Calculated properties

With r2SCAN meta-GGA, we obtain for AlNNb₃ (Cmcm) (on the lattice of Nb3GaN) a DOS within ~0.2 eV of E_F of 0.503 states/eV per atom, an isotropic shear modulus μ (Hill approximation) of 102.4 GPa, an aggregate Young's modulus Y (VRH) of 265.8 GPa, a Poisson's ratio from the Hill-averaged bulk and shear moduli of 0.298, a polycrystalline longitudinal sound velocity of 6.971 km s⁻¹ and an aggregate shear-wave velocity V_S of 3.742 km s⁻¹.
With PET-OMat-S (machine-learned potential), we obtain for FeAu3F7 (Cmmm) (remark: doubtful: it relaxed to a cell whose proportions differ from the given one's by over 8%; without LO-TO splitting) an ω_max(Γ) of 498 cm-1.
Calculations on GdGePt₃ (P4mm) (on the lattice of ScPt3Ge) with DFT (PBEsol) yield an aggregate shear-wave velocity V_S of 2.105 km s⁻¹ and a θ_D from elastic constants of 268.1 K.
With BEEF-vdW, we obtain for CrCuGa₂Ir₂Ti₂ (P-4m2) (P-4m2 order with 67% unlike pairs) a DOS within ~0.4 eV of E_F of 0.513 states/eV per atom.
With optB86b-vdW, we obtain for FeIrNiV (Pmmm) (+1% biaxial strain in the (001) plane, other dimensions held) (remark: doubtful) a DOS within ~0.2 eV of E_F of 0.637 states/eV per atom, an average Fermi velocity of 3.163 10⁵ m/s, a spin polarization around the Fermi energy of -39.69 % and a largest on-site spin moment of 2.029 μ_B.
Calculations on Ta₂TiW₈ (C2/m) with SOGGA11 (remark: doubtful: it includes the strain energy of another functional's geometry) yield an E_form of -0.06 eV per atom.
Calculations on Al₄As₄InSb (I-4m2) (at 2 GPa) with vdW-DF-cx yield a calculated E_g of 1.04 eV.
With r2SCAN+D3(BJ), we obtain for Ag2HgSnS2Se2 (Cm) (remark: doubtful) an extinction coefficient at 589 nm of 0.826.
Calculations on GaIn₂N₅Sc₂ (R-3m) with AM05 yield a calculated minimum direct band gap of 1.773 eV.
With EAM (force field), we obtain for Pd₁₅Pt (P-6m2) an elastic stiffness coefficient c44 of 37.32 GPa, a Poisson's ratio from the Hill-averaged bulk and shear moduli of 0.376, a polycrystalline longitudinal sound velocity of 4.568 km s⁻¹, an aggregate shear-wave velocity V_S of 2.035 km s⁻¹ and a θ_D from elastic constants of 278.4 K.
With mBEEF, we obtain for NiRh₄Sb₃Sr₂ (P-4m2) (remark: doubtful: it includes the strain energy of another functional's geometry) an E_form of -0.70 eV per atom.
With DFT (PBEsol), we obtain for Cl₆CuNa₂Sn (R3) a DOS within ~0.2 eV of E_F of 0.187 states/eV per atom, an isotropic shear modulus μ (Hill approximation) of 11.85 GPa, an aggregate Young's modulus Y (VRH) of 31.96 GPa, an elastic stiffness coefficient c11 of 50.70 GPa, an elastic stiffness coefficient c12 of 27.24 GPa and an elastic stiffness coefficient c13 of 27.49 GPa.
Calculations on S₂SeSn₇Te₄ (R3m) with SevenNet-l3i5 (machine-learned potential) yield a volume of 30.0 Å³/atom.
With HSE06 hybrid DFT, we obtain for NaCuIn2Se4 (Fmm2) a median photon energy hν for optical transitions of 5.251 eV.
With DFT (PBEsol), we obtain for MnPb4S2Te3 (I4mm) a magnetic moment of 0.50 μ_B/atom.
Calculations on ordered HgSi₀.₂₅Ge₀.₇₅ (R3m) with HSE06 hybrid DFT yield a calculated E_g of 0.00 eV.